Computed values

Task: estimate the RPBE//r2SCAN+rVV10 result for the reaction C6H15O3Si* + H2 → Si(nPr)(OMe)3 + H* at a full inhibitor layer of trimethoxy(propyl)silane (bound by Si(nPr)(OMe)3 → SiC6H15O3* + ½ H2; 1.8 per nm²) on pristine Pt(111) (in-plane cell area 1.67 nm²) (remark: r2SCAN+rVV10 missed its lab check on layers' densities and losses).
Answer: reaction energy (from the separated reactants to the adsorbed products) -0.99 eV, reaction energy (from the separated reactants to the separated products) -1.89 eV and desorption energy of the gaseous product -0.90 eV

Q: What does optB88-vdW//r2SCAN+rVV10 give for the reaction MoCl5 → MoCl4* + Cl* at a full inhibitor layer of 3-hexyne (bound by hexyne + H* → C6H11*; 2.8 per nm²) on wurtzite CoO(0001) with 5.7 bridging OH per nm² (a model of cobalt's native oxide) (1.40 nm² cell) (remark: not checked against measurements; from a constrained structure, not a true saddle; its electronic state is in doubt; the adsorbed precursor is ionized, so this holds only at about one per cell; this method nearly closes the oxide's gap)?
A: The activation barrier (from the adsorbed state) is 1.54 eV.

Task: estimate the optB88-vdW//r2SCAN+rVV10 result for the reaction MoCl5 → MoCl4* + Cl* at a full inhibitor layer of butanethiol (bound by BuSH + F* → C4H9S* + HF; 4.2 per nm²) on HfO₂ (amorphous, 6.7 surface F per nm²) (in-plane cell area 1.19 nm²) (remark: not checked against measurements; one patch of a glass that a learned potential made; the slab has a lower form).
Answer: reaction energy (from the separated reactants to the adsorbed products) -1.43 eV

Q: What does transition-state theory on r2SCAN+rVV10 give for the reaction Hf(NMe2)4 → C8H23HfN4* + H* (by C-H scission; Hf(NMe2)4 = tetrakis(dimethylamido)hafnium) at a full inhibitor layer of aniline (bound by aniline → C6H6N* + H*; 2.7 per nm²), less one molecule per cell, on unpassivated (010)-oriented NiSi (Pnma axes, with b the smallest lattice constant) (1.13 nm² supercell, gas pressure 10 Pa) (remark: not checked against measurements; an unconfirmed saddle; the slab has a lower form; with estimated vibrations)?
A: The log10 of the prefactor of the reaction from the adsorbed state in s⁻¹ (250 °C) is 7.0 and the log10 of the rate constant of the reaction from the adsorbed state in s⁻¹ (250 °C) is -3.1.

Q: What does transition-state theory on r2SCAN+rVV10 give for H2 adsorbed on a full inhibitor layer of butanal (bound by butanal → C4H7O* + ½ H2; 5.6 per nm²) on bare TiN(100) (1.78 nm² cell, gas at 10 Pa) (remark: this method missed its lab check on layers' densities and losses)?
A: The log10 of the equilibrium fractional coverage by the intact molecule, ignoring reactions (250 °C) is -9.7.

Task: estimate the transition-state theory on optB88-vdW//r2SCAN+rVV10 result for the reaction C4H9S* → C4H9* + S* at a full inhibitor layer of butanethiol (bound by BuSH → C4H9S* + ½ H2; 5.6 per nm²) on pristine Cu(110) (in-plane cell area 1.08 nm²) (remark: r2SCAN+rVV10 missed its lab check on layers' densities and losses; a surface atom is also pulled from its site; other bonds change too; the products may lie far above their lowest places; with estimated vibrations).
Answer: log10 of the reverse rate constant in s⁻¹ (250 °C) 4.9

Task: estimate the r2SCAN+rVV10 result for (cyclopentadienyl)tris(dimethylamido)zirconium adsorbed on a full inhibitor layer of (dimethylamino)trimethylsilane (bound by SiMe3(NMe2) → SiC5H14N* + ½ H2; 2.0 per nm²), less one molecule per cell, on pristine W(110) (in-plane cell area 1.48 nm²) (remark: not checked against measurements).
Answer: molecular adsorption energy (negative if bound) -2.16 eV

Task: estimate the transition-state theory on HSE06-D3(BJ)//r2SCAN+rVV10 result for the reaction N-H* + MoO2Cl2 → N-MoO2Cl* + HCl at a full inhibitor layer of octylphosphonic acid (bound by OctPO3H2 + NH2* → PC8H18O3* + NH3; 4.3 per nm²) on a-Si₃N₄ with 4.3 NH₂/nm² and 4.3 NH/nm² (1.16 nm² supercell, gas pressure 10 Pa) (remark: not checked against measurements; from a constrained structure, not a true saddle; its edge-sharing tetrahedra may be unusually reactive; one patch of a glass that a learned potential made; other bonds change too; the slab has a lower form; the true top may be higher; with estimated vibrations).
Answer: Arrhenius activation energy of the reaction from the adsorbed state (400 °C) 1.57 eV, log10 of the rate constant of the reaction from the adsorbed state in s⁻¹ (400 °C) 0.6 and log10 of the reaction probability per collision (400 °C) -13.6

Task: estimate the transition-state theory on r2SCAN+rVV10 result for bis(ethylcyclopentadienyl)ruthenium adsorbed on a full inhibitor layer of phenylphosphonic acid (bound by PhPO3H2 + OH* → PC6H6O3* + H2O; 3.4 per nm²) on OH-terminated amorphous SiO₂ (4.1 OH nm⁻²) (1.45 nm² supercell, gas pressure 10 Pa) (remark: not checked against measurements; one patch of a glass that a learned potential made; the slab has a lower form; with estimated vibrations).
Answer: log10 of the equilibrium fractional coverage by the intact molecule, ignoring reactions (250 °C) -8.6

Task: estimate the transition-state theory on r2SCAN+rVV10 result for the reaction [C2H3O2]* + Ta(NMe2)5 → NMe2* + [C2H3O2]Ta(NMe2)4* (Ta(NMe2)5 = pentakis(dimethylamido)tantalum) at a full inhibitor layer of acetic acid (bound by AcOH → C2H3O2* + ½ H2; 5.2 per nm²) on bare cubic TaN(100), distorted (1.54 nm² supercell, gas pressure 10 Pa) (remark: not checked against measurements; a structure isn't fully relaxed; from a constrained structure, not a true saddle; its electronic state is in doubt; the final products' energy is unknown; the ideal slab's distortion is peculiar to this cell; with estimated vibrations).
Answer: log10 of the net rate per site in s⁻¹, ignoring competing reactions (150 °C) -47.1, log10 of the net rate per site in s⁻¹, ignoring competing reactions (250 °C) -39.2 and log10 of the net rate per site in s⁻¹, ignoring competing reactions (350 °C) -33.8

Q: What does r2SCAN+rVV10 give for the reaction Cl* + HfCp(NMe2)3 → NMe2* + Hf(C5H5)Cl(NMe2)2 (HfCp(NMe2)3 = (cyclopentadienyl)tris(dimethylamido)hafnium) on 2×1-reconstructed Si(100) with both atoms of each dimer terminated by one Cl apiece (in-plane cell area 1.18 nm²)?
A: The lower bound on the transition state's imaginary frequency is 75 cm-1 and the zero-point correction to the transition-state energy (relative to the separated reactants) is 0.06 eV.

Task: estimate the r2SCAN+rVV10 result for H2 adsorbed on product state of O-H* + Ru(C₆H₆)(chd) → O-Ru(C₆H₆)(chd·H)* on a-Al₂O₃ at 7.2 OH nm⁻² (in-plane cell area 1.11 nm²) (remark: not checked against measurements; one patch of a glass that a learned potential made; the slab has a lower form).
Answer: molecular adsorption energy (negative if bound) -0.12 eV

Q: What does transition-state theory on r2SCAN+rVV10 give for the reaction HfCl4 → HfCl3* + Cl* on bare RuO2(110) (1.18 nm² cell, gas at 10 Pa) (remark: this method missed its lab check on sticking probabilities; r2SCAN+rVV10's magnetism here may be an artefact)?
A: The Arrhenius activation energy of the reaction from the adsorbed state (250 °C) is 0.14 eV, the log10 of the prefactor of the reaction from the adsorbed state in s⁻¹ (250 °C) is 12.6, the log10 of the rate constant of the reaction from the adsorbed state in s⁻¹ (250 °C) is 11.3, the log10 of the reverse rate constant in s⁻¹ (250 °C) is 1.5 and the log10 of the reaction probability per collision (250 °C) is 0.0.

Q: What does transition-state theory on optB88-vdW//r2SCAN+rVV10 give for Mo(CO)6 adsorbed on bare WC(0001), W-terminated (0.88 nm² supercell, gas pressure 10 Pa) (remark: not checked against measurements)?
A: The log10 of the equilibrium fractional coverage by the intact molecule, ignoring reactions (250 °C) is 0.0.

Q: What does optB88-vdW//r2SCAN+rVV10 give for the reaction Hf(MeCp)2Me(OMe) → Hf(MeCp)2(OMe)* + Me* (with one of the surface's OH pulled off it and onto the Hf in the product's settled form, so that the unit has no bond to the surface; Hf(MeCp)2Me(OMe) = methoxo(methyl)bis(methylcyclopentadienyl)hafnium) on OH-terminated amorphous InGaZnO₄ (6.9 OH nm⁻²) (in-plane cell area 1.16 nm²) (remark: r2SCAN+rVV10 missed its lab check on barriers; one patch of a glass that a learned potential made; the slab has a lower form)?
A: The activation barrier (from the adsorbed state) is 0.63 eV and the transition-state energy (relative to the separated reactants) is -1.11 eV.

Q: What does transition-state theory on rev-vdW-DF2//r2SCAN+rVV10 give for the reaction MoCl5 → MoCl4* + Cl* at a full inhibitor layer of (dimethylamino)trimethylsilane (bound by SiMe3(NMe2) → SiC5H14N* + ½ H2; 2.2 per nm²), less one molecule per cell, on bare Ru(10-10) (0.92 nm² cell, gas at 10 Pa) (remark: not checked against measurements; its electronic state is in doubt; r2SCAN+rVV10's magnetism here may be an artefact; with estimated vibrations)?
A: The Arrhenius activation energy of the reaction from the adsorbed state (400 °C) is 0.53 eV, the log10 of the rate constant of the reaction from the adsorbed state in s⁻¹ (400 °C) is 9.2, the log10 of the reverse rate constant in s⁻¹ (400 °C) is 8.4 and the log10 of the forward rate per site in s⁻¹, ignoring the reverse reaction (400 °C) is 4.1.